crystal, case, method, remark, mixing energy relative to isostructural PtPdSe2S2 and PtPdSe2Te2 sheets [meV per atom]
Pt2Pd2Se4TeS3, ultrathin sheet, MS2, doubtful: it includes the strain energy of another functional's geometry, 5.563